{"compound": "SrCu2O4", "space_group": "I41/a", "system": "p-type conduction", "method": "r2SCAN with spin–orbit coupling", "remark": "The undoped crystal's own electrons and holes change the coefficient by 10 μV/K or more up to 10¹⁸ per cm³ at 600 K and up to 10¹⁹ at 900 K, and the second set's often at heavier doping and lower temperature too. Those values, of which some even have their sign reversed, hang on the gap, and on giving electrons and holes the same relaxation time. r2SCAN usually makes a gap too narrow. HSE06 gives these bands a gap of 2.30 eV; The holes are so heavy that they may hop rather than move in bands, which the calculation assumes", "300 K Seebeck coefficient when doped to 1e+18 carriers per cubic centimeter [μV/K]": 834, "300 K Seebeck coefficient when doped to 1e+19 carriers per cubic centimeter [μV/K]": 635, "300 K Seebeck coefficient when doped to 1e+20 carriers per cubic centimeter [μV/K]": 437, "300 K Seebeck coefficient when doped to 1e+21 carriers per cubic centimeter [μV/K]": 236}
{"compound": "CuGe2P3", "space_group": "Cc", "system": "p-type conduction", "method": "HSE06 with spin–orbit coupling", "300 K Seebeck coefficient when doped to 1e+18 carriers per cubic centimeter [μV/K]": 409, "300 K Seebeck coefficient when doped to 1e+19 carriers per cubic centimeter [μV/K]": 224, "300 K Seebeck coefficient when doped to 1e+20 carriers per cubic centimeter [μV/K]": 92, "300 K Seebeck coefficient when doped to 1e+21 carriers per cubic centimeter [μV/K]": 30}
{"compound": "vimsite (calcium metaborate dihydrate)", "system": "p-type conduction", "method": "HSE06 with spin–orbit coupling", "300 K Seebeck coefficient when doped to 1e+18 carriers per cubic centimeter [μV/K]": 705, "300 K Seebeck coefficient when doped to 1e+19 carriers per cubic centimeter [μV/K]": 507, "300 K Seebeck coefficient when doped to 1e+20 carriers per cubic centimeter [μV/K]": 314, "300 K Seebeck coefficient when doped to 1e+21 carriers per cubic centimeter [μV/K]": 145}
{"compound": "Li8TaNb7O24", "space_group": "R3", "system": "p-type conduction", "method": "HSE06 with spin–orbit coupling", "300 K Seebeck coefficient when doped to 1e+18 carriers per cubic centimeter [μV/K]": 702, "300 K Seebeck coefficient when doped to 1e+19 carriers per cubic centimeter [μV/K]": 504, "300 K Seebeck coefficient when doped to 1e+20 carriers per cubic centimeter [μV/K]": 311, "300 K Seebeck coefficient when doped to 1e+21 carriers per cubic centimeter [μV/K]": 142}
{"compound": "CaZnTi2O6", "space_group": "C2/c", "system": "p-type conduction", "method": "r2SCAN with spin–orbit coupling", "300 K Seebeck coefficient when doped to 1e+18 carriers per cubic centimeter [μV/K]": 667, "300 K Seebeck coefficient when doped to 1e+19 carriers per cubic centimeter [μV/K]": 469, "300 K Seebeck coefficient when doped to 1e+20 carriers per cubic centimeter [μV/K]": 274, "300 K Seebeck coefficient when doped to 1e+21 carriers per cubic centimeter [μV/K]": 106}
{"compound": "ordered RuAs1.5P0.5", "space_group": "Pm", "system": "n-type carriers", "method": "r2SCAN with spin–orbit coupling", "remark": "The undoped crystal's own electrons and holes change the coefficient by 10 μV/K or more up to 10¹⁹ per cm³ at 600 K and up to 10²⁰ at 900 K, and the second set's often at heavier doping and lower temperature too. Those values, of which some even have their sign reversed, hang on the gap, and on giving electrons and holes the same relaxation time. r2SCAN usually makes a gap too narrow. HSE06 gives these bands a gap of 0.84 eV", "300 K Seebeck coefficient when doped to 1e+18 carriers per cubic centimeter [μV/K]": -531, "300 K Seebeck coefficient when doped to 1e+19 carriers per cubic centimeter [μV/K]": -336, "300 K Seebeck coefficient when doped to 1e+20 carriers per cubic centimeter [μV/K]": -157, "300 K Seebeck coefficient when doped to 1e+21 carriers per cubic centimeter [μV/K]": -44}
{"compound": "Cd5OS4", "space_group": "I-4m2", "system": "p-type conduction", "method": "r2SCAN with spin–orbit coupling", "remark": "The undoped crystal's own electrons and holes change the coefficient by 10 μV/K or more up to 10¹⁸ per cm³ at 900 K, and the second set's often at heavier doping and lower temperature too. Those values hang on the gap, and on giving electrons and holes the same relaxation time. r2SCAN usually makes a gap too narrow. HSE06 gives these bands a gap of 1.72 eV", "300 K Seebeck coefficient when doped to 1e+18 carriers per cubic centimeter [μV/K]": 639, "300 K Seebeck coefficient when doped to 1e+19 carriers per cubic centimeter [μV/K]": 441, "300 K Seebeck coefficient when doped to 1e+20 carriers per cubic centimeter [μV/K]": 246, "300 K Seebeck coefficient when doped to 1e+21 carriers per cubic centimeter [μV/K]": 74}
{"compound": "Ge2SiO6", "space_group": "C2/c", "system": "n-type carriers", "method": "r2SCAN with spin–orbit coupling", "300 K Seebeck coefficient when doped to 1e+18 carriers per cubic centimeter [μV/K]": -404, "300 K Seebeck coefficient when doped to 1e+19 carriers per cubic centimeter [μV/K]": -213, "300 K Seebeck coefficient when doped to 1e+20 carriers per cubic centimeter [μV/K]": -69}
{"compound": "Al4B6O15", "space_group": "R3", "system": "p-type conduction", "method": "r2SCAN with spin–orbit coupling", "300 K Seebeck coefficient when doped to 1e+18 carriers per cubic centimeter [μV/K]": 732, "300 K Seebeck coefficient when doped to 1e+19 carriers per cubic centimeter [μV/K]": 534, "300 K Seebeck coefficient when doped to 1e+20 carriers per cubic centimeter [μV/K]": 335, "300 K Seebeck coefficient when doped to 1e+21 carriers per cubic centimeter [μV/K]": 138}
{"compound": "Hg3Te2S", "space_group": "Cmc21", "system": "p-type conduction", "method": "r2SCAN with spin–orbit coupling", "remark": "The undoped crystal's own electrons and holes change the coefficient by 10 μV/K or more up to 10¹⁹ per cm³ at 300 K, up to 10²⁰ at 600 K and up to 10²⁰ at 900 K, and the second set's often at heavier doping and lower temperature too. Those values, of which some even have their sign reversed, hang on the gap, and on giving electrons and holes the same relaxation time. r2SCAN usually makes a gap too narrow", "300 K Seebeck coefficient when doped to 1e+18 carriers per cubic centimeter [μV/K]": -66, "300 K Seebeck coefficient when doped to 1e+19 carriers per cubic centimeter [μV/K]": 104, "300 K Seebeck coefficient when doped to 1e+20 carriers per cubic centimeter [μV/K]": 116, "300 K Seebeck coefficient when doped to 1e+21 carriers per cubic centimeter [μV/K]": 35}
{"compound": "NaCl-type lutetium bismuthide", "system": "p-type conduction", "method": "HSE06 with spin–orbit coupling", "300 K Seebeck coefficient when doped to 1e+18 carriers per cubic centimeter [μV/K]": -7, "300 K Seebeck coefficient when doped to 1e+19 carriers per cubic centimeter [μV/K]": -7, "300 K Seebeck coefficient when doped to 1e+20 carriers per cubic centimeter [μV/K]": -7, "300 K Seebeck coefficient when doped to 1e+21 carriers per cubic centimeter [μV/K]": 0}
{"compound": "paralstonite barium calcium carbonate", "system": "n-type carriers", "method": "HSE06 with spin–orbit coupling", "300 K Seebeck coefficient when doped to 1e+18 carriers per cubic centimeter [μV/K]": -494, "300 K Seebeck coefficient when doped to 1e+19 carriers per cubic centimeter [μV/K]": -298, "300 K Seebeck coefficient when doped to 1e+20 carriers per cubic centimeter [μV/K]": -124, "300 K Seebeck coefficient when doped to 1e+21 carriers per cubic centimeter [μV/K]": -27}